{"compound": "cyclo[C(CH3)(NCH3)N(CH3)Si] adsorbed on Co(0001)", "method": "rev-vdW-DF2", "d_min(N–Co), adsorbate N to surface Co [angstrom]": 1.96, "d_min(C–Co), adsorbate C to surface Co [angstrom]": 2.07, "d_min(Si–Co), adsorbate Si to surface Co [angstrom]": 2.19, "r_max(C–N), adsorbate-internal bonds [angstrom]": 1.48, "d_C–C of the adsorbed species [angstrom]": 1.53, "C–Si bond length in the adsorbate [angstrom]": 2.35}